DFT results

r2SCAN predicts that Zn2SnO4 (P4122) doped to 3.1×10²¹ cm⁻³ with Zr on the Sn sublattice (25% of sites) (periodically doped with neutral impurities, r2SCAN cell parameters from before doping, excluding SOC) (remark: not checked against measurements) has a mean energy E_d − E_v of the Zr-derived d level within the conduction band of 5.23 eV, a minimum energy E_min of the Zr d-derived band in the CB (vs. VBM) of 4.66 eV, a top of the Zr d states in the conduction band, measured from the valence band maximum of 5.80 eV, an occupancy of the Zr d level in the conduction band of 0.0 % and a weight on the Zr site of the Zr d level in the CB of 62 %.